DFT results

Calculations on the aqueous conversion of [Co(C6H18N4)(H2O)2]²⁺ (octahedral, quartet, ligand bound by 4 amine N) to [Co(C6H18N4)(H2O)]²⁺ (square pyramidal, doublet, ligand bound by 4 amine N) (balanced by liquid water; ligand, in any protonation state: triethylenetetramine) with r2SCAN-D4/SMD//B3LYP-D4 with no outer waters (remark: not checked against measurements) yield a standard Gibbs energy change at 25 °C of -7.9 kJ mol⁻¹.